r2SCAN run on LaIr2O6 (space group No. 162) finished: total magnetic moment per atom = 0.00 μB/atom
rev-vdW-DF2 run on TbSeI (space group No. 59) (remark: 4f moments left out) finished: total magnetic moment per atom = 0.00 μB/atom
r2SCAN run on YZrNi2 (space group P21/m) finished: total magnetic moment per atom = 0.00 μB/atom
r2SCAN0 run on Ag8Bi7MoF32 (space group C2/m) (remark: the magnetic order is undecided) finished: total magnetic moment per atom = 0.06 μB/atom